Computed values

LDA run on Al2AsSb (R3m), (11-20) surface, 8.4 Å film finished: ionization potential (IP) = 5.1 eV
PET-OMAD-S (machine-learned potential) run on SnSi₂CGe₂ (P3m1, #156), point defect N_C, 1 of 4 replaced finished: substitution energy E_sub = -0.8 eV
EAM (force field) run on MoW3 (Fm-3m) finished: mean atomic volume = 16 Å3/atom
PET-OMAD-S (machine-learned potential) run on Cd₂HgSeTe₂ (P3m1, #156) finished: G_VRH = 13.91 GPa, Young's modulus (Voigt–Reuss–Hill average) = 37.69 GPa, stiffness matrix element C11 = 66.76 GPa, stiffness matrix element C12 = 34.27 GPa, stiffness matrix element C13 = 29.01 GPa, stiffness matrix element C33 = 71.43 GPa
PBEsol run on Co2HfSi2 (I4/mmm), (100) surface, 5.5 Å film finished: density of states within about 0.2 eV of the Fermi energy = 1.001 states/eV per atom
r2SCAN+D3(BJ) run on Ga₂SeS (Cm, #8), free-standing 2D crystal, 1 ML finished: cleaving energy = 0.2 J/m^2
PBE run on ZnCdSn₄O₆ (Cm, #8) finished: formation energy = -1.2 eV atom⁻¹
EAM (force field) run on TiAl(001) surface (C2/m, #12), 17.3 Å thick layer finished: γ_surf = 1.2 J/m^2